{"formula": "a-InGaZnO4 model prepared by cooling at 270 K/ps", "case": "metal atom (of those within 4 Å) whose 1s level changes most at an O vacancy (charge +2)", "xc": "LAK on r2SCAN geometries", "remark": "such values missed their lab check; a learned potential made the glass; most sites include a lasting rearrangement of the glass", "size of the quadrupole coupling C_Q of ⁷¹Ga (mean over 8 sites where that is Ga) [MHz]": 35.6, "size of the quadrupole coupling C_Q of ⁷¹Ga (lowest of 8 sites where that is Ga) [MHz]": 23.3, "size of the quadrupole coupling C_Q of ⁷¹Ga (highest of 8 sites where that is Ga) [MHz]": 60.3, "scatter (1σ) of the size of the quadrupole coupling C_Q of ⁷¹Ga (over 8 sites where that is Ga) [MHz]": 12.5}